Calculated properties

Compound, Space group, Method, Result
CuMg2InSe4, Cm, r2SCAN+rVV10, "b-axis hole mass m_h,b 0.33 m0; m*_h,∥c 2.8 m0; hole effective mass along a* 44 m0"
KBe2P3O10, C2/c, r2SCAN, "hole effective mass at 6° from the c axis 16 m0; b-axis hole mass m_h,b 20 m0"
FrGdS2, R-3m, r2SCAN+rVV10, "m_h* (ab plane) 1.2 m0; m*_h,∥c 2.3 m0"
Li7Ba2CuN4, Imm2, r2SCAN, "hole eff. mass (a direction) 0.56 m0; b-axis hole mass m_h,b 20 m0"
Na2ThTe3, C2/m, r2SCAN+rVV10, "effective mass of holes at 7° to the ab-plane normal 0.86 m0; hole mass 7° off the a-axis 1.8 m0; b-axis hole mass m_h,b 2.4 m0"
Rb2TlBi, P21/m, r2SCAN+rVV10, "hole mass 20° off the a-axis 0.51 m0; b-axis hole mass m_h,b 1.3 m0; effective mass of holes at 20° to the ab-plane normal 6.9 m0"
Rb3NdTm2Se6, C2/m, r2SCAN+rVV10, "hole eff. mass (a direction) 0.52 m0; b-axis hole mass m_h,b 0.53 m0; out-of-plane hole effective mass (⊥ ab) 3.5 m0"
Ca2LaNbO6, R3, r2SCAN, "m_h* (ab plane) 4.5 m0; m*_h,∥c 5.2 m0"
LiY2OsO6, P21/c, r2SCAN, "effective mass of holes at 2° to the ab-plane normal 2.2 m0; b-axis hole mass m_h,b 3.6 m0; hole mass 2° off the a-axis 4.4 m0"
vaterite calcium carbonate (Ama2 model), -, r2SCAN, "hole eff. mass (a direction) 1.8 m0; m*_h,∥c 4.4 m0; b-axis hole mass m_h,b 14 m0"
C21H16O, P-1, r2SCAN+rVV10, effective mass of holes in a direction inclined at 21° to [110] 2.4 m0; effective mass of holes in a direction inclined at 22° to [1−1−1] 7.5 m0; effective mass of holes in a direction inclined at 10° to [1−11] 8.7 m0
Cu10Co4MnSn5S20, I-4, r2SCAN, m_h* (ab plane) 1.5 m0
Cs2GeSe2S, C2/m, r2SCAN+rVV10, "b-axis hole mass m_h,b 1.3 m0; effective mass of holes at 8° to the ab-plane normal 2.9 m0; hole mass 8° off the a-axis 5.7 m0"
MgMnAs2O7, P21/c, r2SCAN+U, "b-axis hole mass m_h,b 11 m0"
TbZn3As3, P63/mmc, r2SCAN, "m_h* (ab plane) 0.31 m0; m*_h,∥c 0.70 m0"
C11H11ClN2O, P21, r2SCAN+rVV10, "b-axis hole mass m_h,b 4.7 m0; hole mass 24° off the a-axis 16 m0"
C14H12ClCoN11, P21, r2SCAN+rVV10, hole effective mass at 9° from the c axis 13 m0
BaNiPaS3, Cmcm, r2SCAN, "hole eff. mass (a direction) 1.2 m0; b-axis hole mass m_h,b 3.0 m0; m*_h,∥c 3.1 m0"
Li2U4W4O25, C2/c, r2SCAN, "hole effective mass at 23 degrees from the direction perpendicular to the bc plane 15 m0; b-axis hole mass m_h,b 33 m0; effective mass of holes in a direction inclined at 6° to [10−1] 41 m0"
BaInBi, P3m1, r2SCAN+rVV10, "m_h* (ab plane) 0.21 m0; m*_h,∥c 0.29 m0"
C11H18N2O3S2, P-1, r2SCAN+rVV10, effective mass of holes in a direction inclined at 13° to [110] 14 m0
C11H7ClO3, P-1, r2SCAN+rVV10, m*_h (∥ [110]) 2.7 m0
Ag2ZnPdF6, P21/c, r2SCAN, "hole effective mass at 3° from the c axis 3.3 m0; hole effective mass at 3 degrees from the direction perpendicular to the bc plane 17 m0; b-axis hole mass m_h,b 26 m0"
Ba3SnS4, Pmm2, r2SCAN+rVV10, "m*_h,∥c 0.43 m0; b-axis hole mass m_h,b 0.71 m0; hole eff. mass (a direction) 0.82 m0"
La3Y5O12, P1, r2SCAN, effective mass of holes in a direction inclined at 9° to [110] 3.6 m0; effective mass of holes at 9° to the ab-plane normal 6.7 m0; effective mass of holes in a direction inclined at 3° to [1−10] 8.9 m0
Rb2BaPa2S7, I4/mmm, r2SCAN+rVV10, "m_h* (ab plane) 1.1 m0; m*_h,∥c 5.5 m0"
BaGe(AsO4)2, C2/m, r2SCAN, "b-axis hole mass m_h,b 1.2 m0; effective mass of holes in a direction inclined at 13° to [10−1] 3.5 m0; effective mass of holes in a direction inclined at 11° to [101] 40 m0"
Na2PaTaN4, P2/m, r2SCAN, "hole eff. mass (a direction) 0.34 m0; b-axis hole mass m_h,b 0.66 m0; out-of-plane hole effective mass (⊥ ab) 5.6 m0"
SrYGa, Pnma, r2SCAN, "b-axis hole mass m_h,b 0.19 m0; m*_h,∥c 1.1 m0; hole eff. mass (a direction) 2.2 m0"
C4H12AlLi, P21/c, r2SCAN+rVV10, "hole mass 7° off the a-axis 19 m0; b-axis hole mass m_h,b 23 m0; effective mass of holes at 7° to the ab-plane normal 26 m0"
Pd(BF4)F, P4/n, r2SCAN, "m*_h,∥c 0.38 m0"
RaAl2S4, Cccm, r2SCAN+rVV10, "hole eff. mass (a direction) 1.5 m0; b-axis hole mass m_h,b 2.0 m0; m*_h,∥c 2.8 m0"